First-principles data

| crystal | case | theory | remark | result |
|---|---|---|---|---|
| ligand exchange between Al(CH<sub>3</sub>)<sub>2</sub>Cl and SiH<sub>3</sub>N(CH<sub>3</sub>)<sub>2</sub> to give Al(N(CH<sub>3</sub>)<sub>2</sub>)(CH<sub>3</sub>)<sub>2</sub> and SiH<sub>3</sub>Cl in the gas phase | - | r2SCAN-D4//ωB97X-D3(BJ) | not checked against measurements | enthalpy of reaction at 298 K 32.4 kJ mol⁻¹ |
| a-In–Ga–Zn–O with cation ratio In:Ga:Zn = 4:2:3 | O atom (neighbours Ga at 1.87 Å (which has 4 O), In at 2.22 Å (6 O), In at 2.32 Å (6 O)), pristine structure from quench run 1, 1 eV line broadening, absolute energy scale set by the measured peak of ZnO | r2SCAN with half a core hole | such values missed their lab check; a learned potential made the glass | leading-edge position of the O K-edge XAS at σ<sub>abs</sub> = 0.25 Mb 531.26 eV; intensity-weighted mean energy of the O K-edge absorption (528–548 eV) 537.99 eV; O K-edge XAS peak position (1st of 2 peaks) 533.1 eV; O K-edge absorption peak energy (2nd of 2 peaks) 536.5 eV |
| atomic H adsorbed on Ru(0001) precovered with 2.0 tmm per nm² | 1.02 nm² cell, tmm: trimethylenemethane | optB88-vdW//rev-vdW-DF2 | the same calculation in rev-vdW-DF2 missed its lab check on clean surfaces | formation energy with H<sub>2</sub>(g) as the reference state -0.56 eV; change in adsorption energy relative to the clean surface (positive = weaker binding) -0.01 eV |
| aluminum nitride | silicon incorporated on the nitrogen sublattice (Si<sub>N</sub>), direction-averaged, q = -1, n<sub>def</sub> = 1e20 cm⁻³, carrier-phonon scattering not included | PBEsol (partly with r2SCAN force constants) + T-matrix and Boltzmann transport | the same calculation in r2SCAN missed its lab check on dopants that give free carriers; the defect's scattering is probably a little low; the change in the bonds probably reaches beyond the atoms calculated | phonon thermal conductivity at 300 K with defect-induced force-constant changes but no mass difference 130 W/m-K |
| stepped (0001) surface of 4H-SiC (bilayer step height), all other surface sites capped by H | reaction SiCl4(g) → SiCl3* + Cl* (dissociative adsorption) at two neighbouring atoms of a step's edge (bare C and bare C), 2.62 nm² simulation cell | r2SCAN+rVV10 | - | bond distance of the new Si-C bond in the product state 1.95 Å; bond distance of the new Cl-C bond in the product state 1.83 Å |
| the reaction PF* → F* + P* on Al/Ni-terminated NiAl(110) | - | harmonic transition-state theory on r2SCAN+rVV10//rev-vdW-DF2 | the same calculation in rev-vdW-DF2 missed its lab check on barriers; the saddle is mainly another motion than the bond's breaking | log10 of the forward rate constant in s⁻¹ at 200 °C 6.0; log10 of the forward rate constant in s⁻¹ at 300 °C 7.2; log10 of the forward rate constant in s⁻¹ at 400 °C 8.1; log10 of the reverse rate constant in s⁻¹ at 300 °C, per site at unit coverages 1.4 |
| amorphous In-Ga-Zn oxide (In:Ga:Zn = 2:1:1) | In atom (bonded to 5 O; to 6 O without the defect; 2.95 Å from the defect) at interstitial H (charge +1; as a hydroxyl; nearest metals Ga at 2.5 Å, In at 2.7 Å, In at 3.0 Å, In at 3.3 Å and Zn at 3.5 Å) | LAK on r2SCAN geometries | such values missed their lab check, which had only other elements; a learned potential made the glass | ¹¹⁵In quadrupole coupling C_Q (eQV_zz/h) 298 MHz |
| thermal ALD of TiSi2 on Si-terminated C54-TiSi2(111) from TiI4, then SiH4, then H2 | doses: 10 Pa for 2 s then 100 Pa for 10 s then 100 Pa for 10 s, with 5 s purges | a mean-field microkinetic model on optB88-vdW//rev-vdW-DF2 (worse than guessing on published processes) | this model missed its lab check; some by-products' volatility is assumed; saturation is unsure, as dense layers rebuild the surface; no growth of TiSi2; that may be false, as this functional puts deposition too far uphill | net GPC (Si, 200 °C) 0.014 atoms/nm²; net GPC (Ti, 200 °C) 0.0071 atoms/nm² |